Calculated properties

1. Co2GaAs (space group P21), (001) surface, 9.4 Å film: r2SCAN (remark: doubtful: it includes the strain energy of another functional's geometry) surface energy 1.23 J/m2